DFT results

When AgCuSnSe3 in Cm (+1.5% uniaxial strain along [100], other dimensions held) is calculated with GGA-PBEsol, the average nearest-neighbour interatomic distance is 2.461 Å, the min. Cu–1NN distance is 2.385 Å and the distance from copper to the furthest atom in its first coordination sphere is 2.436 Å.